Computed values

r2SCAN+D3(BJ) gives PdNb2S4Se2 [No. 12] ([010] axis strained uniaxially by +1%) a theoretical VBM–CBM gap of 0.00 eV. r2SCAN+D3(BJ) predicts that Li2AgBiBr6 [R3] has a theoretical VBM–CBM gap of 2.95 eV. r²SCAN gives MoSbAs [No. 36] a theoretical VBM–CBM gap of 0.00 eV. GW (G0W0@r2SCAN) gives MgCdO2 [R3m] (at 2 GPa) a theoretical VBM–CBM gap of 2.26 eV. evGW@r2SCAN gives SrCa2PbTe4 [P2/m] a theoretical VBM–CBM gap of 3.13 eV. WC predicts that zeta-V4C3 has a theoretical VBM–CBM gap of 0.00 eV. HSE12s gives RuAl7 [No. 47] a theoretical VBM–CBM gap of 0.00 eV. HSE06 gives MnAl2Te4 [No. 121] ([001]–[110] shear strain: +3.38%) a theoretical VBM–CBM gap of 2.04 eV. HISS+SOC gives ordered GaP0.125As0.375Sb0.5 [No. 160] (fixed Al8PAs3Sb4 cell) (remark: doubtful: so small a gap may close between the k-points) a theoretical VBM–CBM gap of 0.02 eV. r2SCAN+SOC predicts that W2Ta3 [C2/m] (on the lattice of Nb2Ta3) has a theoretical VBM–CBM gap of 0.00 eV. N12-SX gives Ag2GaBO4 [No. 82] ((001) biaxial strain, ε = +0.75%) a theoretical VBM–CBM gap of 1.97 eV. r2SCAN+SOC gives ZrCu5Sb [No. 123] a theoretical VBM–CBM gap of 0.00 eV. HISS+SOC predicts that AlGeP [P3m1] (on the lattice of AlSiP) has a theoretical VBM–CBM gap of 1.36 eV. B3PW91 predicts that lithium gallate (LiGaO2) [No. 141] has a theoretical VBM–CBM gap of 5.44 eV. Measurements on LiGaO2 (orthorhombic, Pna21) find a band gap of 5.6 eV. revPBE0 gives InAl2GaBAs5 [No. 8] (+3% biaxial (001) strain at constant perpendicular cell length) a theoretical VBM–CBM gap of 1.94 eV. LDA gives BaSrSbF [No. 129] (fixed BaSrBiF cell) a theoretical VBM–CBM gap of 0.89 eV.